Computed values

HfTiTe2Se2, sheet | AM05 (remark: doubtful: it includes the strain energy of another functional's geometry) | energy of mixing from HfTiSe4 and HfTiTe4 as such sheets: 14.99 meV/atom